First-principles data

Ir [Fm-3m], Mn_Ir–Mn_Ir defect pair, 108-site supercell, 2.73 Å apart, on lattice sites 2.72 Å apart, sharing 4 host neighbours, antiparallel moments; PBEsol on rescaled r2SCAN geometries (remark: the same calculation in r2SCAN missed its lab check on indium's pairs in Cu and Ag); binding energy (positive for attraction): -0.066 eV
Ru [P6_3/mmc], pair of carbon and nitrogen interstitials, 96-site supercell, 3.53 Å apart, sharing 1 host neighbour, C beside 6 Ru, N beside 6 Ru; DFT-r2SCAN (remark: not checked against measurements); binding energy (positive for attraction): -0.100 eV